Computed values

Fe$_2$Al (P$\bar{3}$m1) by HSE => electronic density of states near the Fermi level (within about 0.2 eV) 0.269 states/eV per atom, electron spin polarization in an energy window around E$_F$ -2.78 %, largest atomic spin magnetic moment 2.876 μB
NbAgCu$_4$ (F$\bar{4}$3m) by r2SCAN+rVV10 => electronic density of states near the Fermi level (within about 0.2 eV) 0.456 states/eV per atom
MnP-type NiSi (Pnma), +6.75% shear strain between [001] and [010] by r²SCAN => electronic density of states near the Fermi level (within about 0.2 eV) 0.289 states/eV per atom, E$_{strain}$ 19.92 meV/atom, shear stress 7.630 GPa
CaAg2Ge2 (I4/mmm) by HSE03 => electronic density of states near the Fermi level (within about 0.2 eV) 0.259 states/eV per atom
NbW6 (C2/m) by r²SCAN => electronic density of states near the Fermi level (within about 0.2 eV) 0.352 states/eV per atom
CoAg$_2$CuSn$_2$ (Immm) by GGA-PBEsol (remark: not the ground state) => electronic density of states near the Fermi level (within about 0.2 eV) 0.640 states/eV per atom, electron spin polarization in an energy window around E$_F$ -27.21 %, largest atomic spin magnetic moment 0.807 μB
lanthanum cuprate (La$_2$CuO$_4$) (I4/mmm), on the lattice of Gd2CuO4 by LDA+U (remark: doubtful: the average over energy may be far from the value at the Fermi level itself, and can even change the other way) => electronic density of states near the Fermi level (within about 0.2 eV) 0.299 states/eV per atom
WSTe (P2/m), on the lattice of TiSTe by rVV10 => electronic density of states near the Fermi level (within about 0.2 eV) 0.534 states/eV per atom, modulus of rigidity (Hill average) 23.48 GPa, E$_{Hill}$ 56.94 GPa, VRH Poisson's ratio 0.212